Simulation summary

W (Im-3m), solute Al on the (110) surface, unreconstructed, with the step along [1-11], on the vicinal (5 4 -1) surface with terraces 11.6 Å wide, one Al per 8.2 Å of step, with Al in place of a top-layer W atom in the terrace's middle
functional: PBEsol
remark: converged only to about 0.04 eV
work function change relative to the clean surface: -0.01 eV